First-principles data

MACE-MPA-0 (machine-learned potential) predicts that Ag2HgGeSe3Te in Cm has a bulk modulus K of 37 GPa.
HSE06 predicts that a (110) slab of Ti4CuGa5 in P4/m (4.4 Å thick layer) has a WF of 3.85 eV.
r2SCAN predicts that Mg2NiS2O2 in Cmmm has an E_f of -1.44 eV/atom.
LDA gives Ni4AgPdSn8 in C2/m (remark: doubtful: it includes the strain energy of another functional's geometry) a formation energy referenced to the R-3m phases of Ni2AgSn4 and Ni2PdSn4 of -0.378 meV per atom.
r2SCAN+D3(BJ)-ATM gives a neutral selenium antisite on the tungsten site (site 2 of 2) in TaW2MoSe8 in Cm (cell size N_atoms = 24) a density of states within about 0.4 eV of the Fermi energy of 0.203 states/eV per atom.
r2SCAN gives K2CaSn2S4 in C2/m a computed largest gap near E_F of 1.396 eV and a computed energy gap between occupied and unoccupied states of 1.396 eV.
r2SCAN predicts that a neutral H interstitial in CsSnGaF6 in P1 (27-atom cell) has a computed largest gap near E_F of 2.110 eV and a computed energy gap between occupied and unoccupied states of 1.236 eV.
PBEsol+DMFT predicts that PdCoO2 delafossite has a largest local d moment surviving at long times in the paramagnet of 0.089 Bohr magnetons and a largest instantaneous d-electron local moment of 1.030 Bohr magnetons.
HISS+SOC gives Ba2MgAsSb in Cmc2_1 a computed smallest direct gap of 1.809 eV and a hole conductivity effective mass (directional harmonic mean) of 0.324 mₑ.
r2SCAN gives In4Ga3AlSb8 in Pm a computed energy gap between occupied and unoccupied states of 0.150 eV.
HSE06 predicts that the (110) surface of half-Heusler ScNiBi in F-43m (10.9 Å film) has a computed band gap of 0.26 eV.
PBEsol gives the (110) surface of SrGeF6 in Fm-3m (8.9 Å film) an E_vac − E_CBM of 3.18 eV.
r2SCAN gives HfU3N4 in Pm-3m (remark: doubtful) a bulk modulus K of 220 GPa.
HSE06 gives SnPtS4 in C2/m an E_onset (α = 10 μm⁻¹) of 2.246 eV, a reflectivity R(λ = 589 nm) of 38.26 %, a real part of the complex refractive index at 589 nm of 4.242, an extinction coefficient κ (λ = 589 nm) of 0.074, a real part of the complex refractive index at 193 nm of 2.232 and an extinction coefficient κ (λ = 193 nm) of 1.729.
HSE06 predicts that AgTl2CrCl6 in C2/m has a computed largest gap near E_F of 2.730 eV, a computed energy gap between occupied and unoccupied states of 2.730 eV and a maximum local spin moment of 2.894 Bohr magnetons.
HSE06 predicts that Mg2SiGeP2As2 in C2 has an atomic volume of 22.6 Å3/atom.
MACE-MPA-0 (machine-learned potential) predicts that HfSSe in Cm (remark: doubtful: it includes the strain energy of another functional's geometry) has an E_f of -1.47 eV/atom.
mBEEF predicts that Ca8La2Y6Te15S in Cm has a density of states within about 0.4 eV of the Fermi energy of 0.443 states/eV per atom.
r2SCAN+D4 predicts that Ga2Al2P3As in P3m1 has an atomic volume of 20.8 Å3/atom.
LDA gives V2In in I4/mmm a density of states within about 0.4 eV of the Fermi energy of 0.909 states/eV per atom.
vdW-DF2 predicts that substitutional aluminum on the silicon site in Sr2Ir2GaSi in P4mm (1/4 substitution) has a density of states within about 0.4 eV of the Fermi energy of 0.447 states/eV per atom.
r2SCAN gives a (001) slab of Pd8Al in I4/mmm (5.8 Å thick layer) a surface formation energy of 1.76 J m-2.
optPBE-vdW predicts that substitutional boron on the carbon site (site 2 of 4) in ordered Si1.5Sn0.5C in P3m1 (1/12 substitution) (remark: doubtful: it includes the strain energy of another functional's geometry) has a substitution energy E_sub of -1.13 eV.
r2SCAN+SOC predicts that a neutral zinc-site vacancy (site 4 of 4) in ScHf3Zn8 in P3m1 (cell size N_atoms = 36) has a density of states within about 0.4 eV of the Fermi energy of 0.827 states/eV per atom.
PBEsol gives a film, in (100) orientation, of Sc5SiSe4 (~9 Å slab cut parallel to the {310} planes of the cubic parent structure) an a-axis lattice constant of 5.389 Å, a cell length b of 8.552 Å, a ⟨d_NN⟩ of 2.591 Å and a thickness excluding van der Waals radii of 7.950 Å.
MACE-MPA-0 (machine-learned potential) gives a neutral aluminum antisite on the magnesium site (site 3 of 3) in Mg3GaAlN4 in Cc (36-atom supercell, referenced to the pure elements) a defect formation enthalpy ΔH_f of 0.19 eV.
HSE06 gives Y2NiGe2 in C2/m (remark: doubtful: it includes the strain energy of another functional's geometry) an E_f of -0.92 eV/atom.
PBEsol predicts that a (010) slab of ordered Sn0.2Ge0.8Te in Cm (8.4 Å thick layer) has a ⟨d_NN⟩ of 2.797 Å, a slab thickness d between the centres of the outermost atoms of 6.671 Å and a smallest interatomic separation of 2.771 Å.
PET-OMat-S (machine-learned potential) predicts that a neutral Ru-on-Rh antisite in RuRh2Ga3 in P4/mmm (24-atom cell, from the pure elements) has a defect formation enthalpy ΔH_f of 0.74 eV.
PBEsol predicts that a neutral nitrogen-site vacancy (4-fold site) in Hf4N5 in I4/m (N-rich case, periodic cell with 36 atoms) has a defect formation enthalpy ΔH_f of 3.24 eV.
r2SCAN gives a neutral phosphorus-site vacancy (site 5 of 5) in In4Ga2P5As in Cm (36-atom supercell, referenced to the pure elements) a defect formation enthalpy ΔH_f of 3.10 eV.
r2SCAN predicts that substitutional yttrium on the calcium site in Ca2MgPd3Sb4 in P-4m2 (1/8 substitution) has an a-axis lattice constant of 4.404 Å, a c of 11.91 Å, an average of the 16 shortest interatomic distances from the doping site of 3.514 Å and a relative change in volume per atom of -0.378 %.